crystal	space group	method	calculated smallest direct gap [eV]
Zn6HgS7	R3m	HSE06	2.006